Computed values

r2SCAN+rVV10 gives Na₃TaTe₄ in I4̄3m a formation energy of -0.7 eV per atom.

r2SCAN+rVV10 gives LiZn₄Po₅ in I4̄ a formation energy of -0.3 eV per atom.

r2SCAN+rVV10 predicts that Hf₂N₂Po in Immm has a formation energy of -1.5 eV per atom.

r2SCAN+rVV10 predicts that lanthanum copper oxyselenide (LaCuOSe) in P4/nmm has a formation energy of -2.3 eV per atom.

r2SCAN gives sodium barium orthovanadate (NaBaVO₄) in P3m1 a formation energy of -2.8 eV per atom.

r2SCAN predicts that InAl3N4 in Pm has a formation energy of -1.2 eV per atom.

r2SCAN+rVV10 predicts that Th₂H(NH₂)N₂ in Cm has a formation energy of -1.2 eV per atom.

r2SCAN predicts that Th₂CN in I4₁/amd has a formation energy of -1.1 eV per atom.